DFT results

Within r2SCAN, Sc14MgHf in P4/mmm, no. 123 is found to have a net magnetization of 0.00 μ_B/atom.
Li3MnU2Se6 in C2/m, no. 12 was studied in r2SCAN, where its net magnetization equals 0.00 μ_B/atom.
Within r2SCAN, UCr6P4 in P-6m2, no. 187 is found to have a net magnetization of 0.00 μ_B/atom.
K3NaNp2Te6 in C2/m, no. 12 was studied in r2SCAN+rVV10, where its net magnetization equals 0.00 μ_B/atom.
Within r2SCAN+rVV10, ReBrCl3 in C2/m, no. 12 is found to have a net magnetization of 0.00 μ_B/atom.
Within r2SCAN, Ba5GaAl5 in P-6m2 is found to have a net magnetization of 0.09 μ_B/atom.
Within r2SCAN, EuGa2As2O7 in R32, no. 155 is found to have a net magnetization of 0.58 μ_B/atom.
Na3Np2VN6 in C2/m, no. 12 was studied in r2SCAN, where its net magnetization equals 0.33 μ_B/atom.
Within r2SCAN, Sr6In2N in Fm-3m is found to have a net magnetization of 0.27 μ_B/atom.
Within r2SCAN, FeCo3 in Pnma, no. 62 is found to have a net magnetization of 2.04 μ_B/atom.
Within r2SCAN, CaAgZnF6 in P42nm is found to have a net magnetization of 0.00 μ_B/atom.
EuTiO3Cl in C2/m, no. 12 was studied in r2SCAN, where its net magnetization equals 1.00 μ_B/atom.
Within r2SCAN+U+rVV10, Tl2MoSCl5 in I4mm is found to have a net magnetization of 0.00 μ_B/atom.
Within r2SCAN+U, Li2CuRuF8 in Cmmm, no. 65 is found to have a net magnetization of 0.00 μ_B/atom.
TiV3 in Cmcm, no. 63 was studied in r2SCAN, where its net magnetization equals 0.35 μ_B/atom.
Yb8Ge3Sb5 in I4/mmm was studied in r2SCAN+rVV10, where its net magnetization equals 0.05 μ_B/atom.
Within r2SCAN, LiBaPuS3 in Cmcm, no. 63 is found to have a net magnetization of 0.00 μ_B/atom.
Within r2SCAN+rVV10, Ag(HF2)2F2 in C2/m, no. 12 is found to have a net magnetization of 0.00 μ_B/atom.
CsRbEu2Sb2 in P4mm, no. 99 was studied in r2SCAN+rVV10, where its net magnetization equals 2.33 μ_B/atom.
Sr5Mn3O12F in P63/m, no. 176 was studied in r2SCAN+U, where its net magnetization equals 0.29 μ_B/atom.
Sr13Y6F43 in R3, no. 146 was studied in r2SCAN, where its net magnetization equals 0.02 μ_B/atom.
VCl3·6H2O in P21/c, no. 14 was studied in r2SCAN+U+rVV10, where its net magnetization equals 0.09 μ_B/atom.
Within r2SCAN, BaTiCuAs2 in I-4m2, no. 119 is found to have a net magnetization of 0.16 μ_B/atom.
Within r2SCAN+U, Li6Fe2O7 in P-1 is found to have a net magnetization of 0.00 μ_B/atom.